Calculated properties

With r2SCAN meta-GGA, we obtain for Sc3InN4 (space group Cmmm) (+4.5% biaxial strain in the (001) plane) a calculated energy band gap of 0.9 eV.
Calculations on Pb4MgS3Se2 (space group I4mm) with optB88-vdW yield a calculated energy band gap of 0.8 eV.
With optB88-vdW, we obtain for Ag2ZnSn (space group I-4m2) a calculated energy band gap of 0.0 eV.
Calculations on CsCuSe (space group Cmcm) (uniaxially strained by +2.4% along [100]) with PBEsol+U yield a calculated energy band gap of 1.9 eV.